{"compound": "TiCrCsF6", "space_group": "C2, #5", "method": "r2SCAN+U", "electron DOS mass m_de [m_0]": 6.2, "N_c at room temperature [per cm³]": 3.8e+20, "separation between the lowest conduction band and the next one of the same spin [eV]": 0.07, "opposite-spin CB edge relative to the overall CB minimum [eV]": 0.70, "hole effective mass m_h* [m_0]": 9.9, "DOS effective mass m*_DOS (holes) [m_0]": 10}
{"compound": "AgGdRbTe3", "space_group": "Cmcm, #63", "method": "r2SCAN+rVV10", "cell volume per atom [Å³/atom]": 33.8}
{"compound": "Li2TaNbIr2Al2", "space_group": "P-4m2", "method": "DFT-r2SCAN", "E_f [eV atom⁻¹]": -0.75}
{"compound": "Ag2Pd8Fe", "space_group": "C2/m, #12", "method": "DFT-r2SCAN", "nearest-neighbour Fe–Pd distance [Å]": 2.69, "minimum Pd–Pd interatomic distance [Å]": 2.69, "nearest-neighbour Pd–Ag distance [Å]": 2.79}